Simulation summary

formula & system & functional & remark & ¹⁷O quadrupolar coupling constant C_Q [MHz] \\
\hline
amorphous phase of InGaZnO$_4$ (270 K/ps quench) & O atom (bonded to 1 In and 3 Zn; 2.71 Å from the defect) at an O vacancy holding one H (charge -1; as H on metal; the missing O was bonded to 1 In, 1 Ga and 2 Zn; nearest metals Zn at 1.8 Å, In at 2.0 Å, Ga at 2.2 Å, Zn at 2.3 Å and In at 3.4 Å) & HSE06 on r2SCAN geometries & such values missed their lab check; a learned potential made the glass; it may ionize in a larger cell; metals trap two of the electrons, and in HSE06 such forms are almost never as stable as charge +1; includes a lasting rearrangement of the glass & 1.88 \\